Calculated properties

Compound  Space group  Method  Result
CsK6O2  P-31m, no. 162  r2SCAN+rVV10  μ_0M_s 0.013 T; degree of spin polarisation at the Fermi energy -18 %
Y3Co2Ga4  C2/m  r²SCAN  4d-projected electron count per Y site in the occupied bands 2.0; band center ε_4d − E_F of occupied Y states -2.09 eV; 3d-projected electron count per Co site in the occupied bands 7.8; band center ε_3d − E_F of occupied Co states -2.08 eV; 4s-projected electron count per Ga site in the occupied bands 1.2; band center ε_4s − E_F of occupied Ga states -6.50 eV
CsBeP  P4/nmm, no. 129  r2SCAN+rVV10  reflectivity at 450 nm 19 %; reflectivity at 550 nm 19 %; reflectivity at 633 nm 15 %; reflectivity at 650 nm 15 %
C8H9N5O2S  P-1, no. 2  r2SCAN+rVV10 shifted to the HSE06 gap  direct absorption edge (α = 1 μm⁻¹) 4.69 eV; computed absorption edge offset above E_g 0.01 eV; direct absorption edge (α = 10 μm⁻¹) 4.80 eV; α at 589 nm (direct transitions only) 0.00 per μm; theoretical maximum power conversion efficiency of a 0.5 μm thick solar cell from direct absorption 0.0 %
RbKAuAs  Ama2, no. 40  HSE06  computed smallest valence-to-conduction band separation at the same k-point 1.60 eV; computed band gap including spin-orbit coupling 1.51 eV; computed smallest direct gap including spin–orbit coupling (SOC) 1.51 eV
Y2Pa2Se7  Imm2, no. 44  r²SCAN  hole effective mass along the a axis 2.5 mₑ; m*_h,∥c 7.9 mₑ; b-axis hole effective mass 22 mₑ
MoRhPt4  C2/m, no. 12  r²SCAN  net magnetization 0.0 μB per atom
Li2PtAl  F-43m, no. 216  r²SCAN  unscreened plasma energy of the conduction electrons 7.56 eV; lowest plasmon excitation energy 7.74 eV; negative of the ratio of the real to the imaginary part of the permittivity at 633 nm 2.5; fraction of incident sunlight absorbed by an opaque specimen 20 %; visible light transmittance of a 10 nm film 42 %; mean ε2 over 800–2500 nm (interband only, no Drude term) 24
Pd6Au5Al  Cmmm  r²SCAN  ε_2^inter(0.5 eV) 34; ε_2^inter(0.75 eV) 31; ε_2^inter(1 eV) 30; ε_2^inter(1.25 eV) 28; ε_2^inter(1.5 eV) 25; ε_2^inter(2 eV) 17
Ba3Pd2In3  Cmcm  r²SCAN  ε_2^inter(0.5 eV) 65; ε_2^inter(0.75 eV) 42; ε_2^inter(1 eV) 27; ε_2^inter(1.25 eV) 19; ε_2^inter(1.5 eV) 16; ε_2^inter(2 eV) 9.8
SrAgBi2  I4/mmm, no. 139  r2SCAN+rVV10  compression modulus 41 GPa
Sc2HfFe9  R-3m  r²SCAN  local magnetic moment on Sc -0.64 μ_B; local magnetic moment on Hf -0.59 μ_B